PBE0-D3(BJ) on r²SCAN+rVV10 geometries gives the reaction Si-N + H2S → Si-SH + H-N of one molecule with one Si-N bond in hydrogenated amorphous silicon carbonitride (SiCN:H) with 39% H (modelled as Si36N22C28H54) (mean over 3 typical bonds) (remark: the same calculation in r2SCAN+rVV10 missed its lab check on reaction energies; the glass is a bond-switching model; many such bonds gave no path; at some sites the attacked bond doesn't fully break; at some sites it includes a lasting rearrangement of the glass) a reaction energy ΔE referenced to the isolated molecule and the bare glass, negative if favorable of 0.29 eV.

rev-vdW-DF2 gives the surface reaction CH3C* + O* ⟶ CH2C* + OH* on the Cu(111) slab (remark: not checked against measurements) an energy of reaction with all species adsorbed separately of -0.28 eV.

HSE06-D3(BJ)//r²SCAN+rVV10 predicts that the reaction O-H* + RuCp2 → O-Ru(C5H5)* + CpH (RuCp2 = bis(cyclopentadienyl)ruthenium) at a full inhibitor layer of butylphosphonic acid (bound by BuPO3H2 + OH* → PC4H10O3* + H2O; 3.4 per nm²), less one molecule per cell, on amorphous SiO2 with 4.1 OH per nm² (1.45 nm² cell) (remark: not checked against measurements; one patch of a glass that a learned potential made; the separated products may be too high; the slab has a lower form) has a net reaction energy with reactants and products at infinite separation of 2.09 eV.

HSE06-D3(BJ)//r²SCAN+rVV10 predicts that the reaction [C4H9S]* + MoCl5 → Cl* + [C4H9S]MoCl4 at a full inhibitor layer of butanethiol (bound by BuSH + OH* → C4H9S* + H2O; 2.7 per nm²), less one molecule per cell, on amorphous TiO2 surface bearing 4.1 OH groups per nm² (surface cell area 1.46 nm²) (remark: not checked against measurements; one patch of a glass that a learned potential made; the separated products may be too high) has a net reaction energy with reactants and products at infinite separation of -0.56 eV.

rev-vdW-DF2 predicts that the reaction Rh(CH3NC(CH2)NCH3)(CO)2* → Rh(CO)2* + CH3NC(CH2)NCH3* on Si-terminated MnP-type RhSi(011) (axes b < a < c) (remark: this method puts whole depositions too far uphill) has an energy of reaction with all species adsorbed separately of -0.16 eV.

optB88-vdW//r²SCAN+rVV10 predicts that the reaction Ru(chd)(CO)3 → C9H7O3Ru* + H* (by C-H scission; Ru(chd)(CO)3 = tricarbonyl(1,3-cyclohexadiene)ruthenium) at a full inhibitor layer of (dimethylamino)trimethylsilane (bound by SiMe3(NMe2) → SiC5H14N* + ½ H2; 1.9 per nm²) on clean Ru(0001) (surface cell area 1.57 nm²) (remark: not checked against measurements; the inhibitors move aside, over an unknown barrier) has a ΔE_rxn (separated reactants → adsorbed products) of -1.89 eV.

optB88-vdW//r²SCAN+rVV10 predicts that the reaction [C4H9S]* + HfCl4 → Cl* + [C4H9S]HfCl3* at a full inhibitor layer of butanethiol (bound by BuSH → C4H9S* + ½ H2; 5.9 per nm²), less one molecule per cell, on clean Mo(110) (surface cell area 1.54 nm²) (remark: not checked against measurements) has a ΔE_rxn (separated reactants → adsorbed products) of -0.93 eV.

rev-vdW-DF2//r²SCAN+rVV10 gives the reaction [C6H6N]* + Mo(MeCp)(CO)2(NO) → [C6H6N]Mo(MeCp)(CO)(NO)* + CO (Mo(MeCp)(CO)2(NO) = dicarbonyl(methylcyclopentadienyl)(nitrosyl)molybdenum) at a full inhibitor layer of aniline (bound by aniline + OH* → C6H6N* + H2O; 4.5 per nm²), less one molecule per cell, on amorphous Al2O3 surface bearing 7.2 OH groups per nm² (surface cell area 1.11 nm²) (remark: not checked against measurements; one patch of a glass that a learned potential made; the slab has a lower form) a ΔE_rxn (separated reactants → adsorbed products) of 0.65 eV and a net reaction energy with reactants and products at infinite separation of 0.75 eV.

optB88-vdW//rev-vdW-DF2 predicts that the reaction Ni(tmeda)(C2H5)Cl* → Ni(tmeda)(C2H4)Cl* + H* on Al/Ni-terminated NiAl(110) (tmeda: tetramethylethylenediamine) (remark: this method puts whole depositions too far uphill; a bond is so stretched that an adsorbate may be little more than its pieces) has an energy of reaction with all species adsorbed separately of -0.29 eV.

HSE06-D3(BJ)//r²SCAN+rVV10 gives the etch step SOCl2(g) → Cl (on 1 Si) + SOCl (on 1 N and 1 Si) (SOCl2 breaking its S-Cl bond) on bare β-Si3N4(0001) (1.50 nm² cell) (remark: not checked against measurements; the surface is metastable, as it has a lower form) an E(product) − E(separated reactants) of -4.68 eV.

rev-vdW-DF2 gives the surface dissociation step AlClI2* + * → AlI2* + Cl* on Al/Ir-terminated IrAl(110) (remark: this method puts whole depositions too far uphill) an energy of reaction with all species adsorbed separately of 0.79 eV.

RPBE//rev-vdW-DF2 predicts that SiH3Cl* → SiH2Cl* + H* on the Si-terminated TaSi2(10-12) surface (remark: not checked against measurements) has an energy of reaction with all species adsorbed separately of -0.33 eV.